First-principles data

According to HISS, RhTi2 in #139 ((001) biaxial strain, ε = -3.6%) has a Fermi-surface average of v_F of 5.785 10⁵ m/s, a strain energy of 43.33 meV per atom and a mean in-plane stress (negative in compression) of -12.83 GPa. At the LDA level, Sn2YAg in #123 (keeping the MgYSn2 lattice) (remark: doubtful) shows a Fermi-surface average of v_F of 6.402 10⁵ m/s.